DFT results

surface step IrCl2* + H* → IrCl* + HCl* on the (111) face of iridium by harmonic transition-state theory on optB88-vdW//rev-vdW-DF2 (remark: the same calculation in rev-vdW-DF2 missed its lab check on barriers) → log10 of the backward rate constant in s⁻¹ (300 °C, per site at unit coverages) 11.9
the reaction Mo(NH2)I4* → Mo(NH)I4* + H* on Mo/N-terminated β-Mo2N(001) by harmonic transition-state theory on rev-vdW-DF2 (remark: this method missed its lab check on barriers; a pose with a barely broken bond is lower; close to its periodic image, so may depend on the cell's size) → log10 of the backward rate constant in s⁻¹ (300 °C, per site at unit coverages) 3.6
dissociation of adsorbed Al(CH3)2I into adsorbed Al(CH3)2 and I on Mo(110) by harmonic transition-state theory on optB88-vdW//rev-vdW-DF2 (remark: the same calculation in rev-vdW-DF2 missed its lab check on barriers; the path may rise further; only an estimate, as no saddle converged; a reactant or product has no intact minimum) → log10 of the backward rate constant in s⁻¹ (300 °C, per site at unit coverages) -5.7
CHNH* → CH* + NH* on Si-terminated TaSi2(10-12) by harmonic transition-state theory on optB88-vdW//rev-vdW-DF2 (remark: the same calculation in rev-vdW-DF2 missed its lab check on barriers; the surface itself rearranges) → log10 of the backward rate constant in s⁻¹ (300 °C, per site at unit coverages) -3.1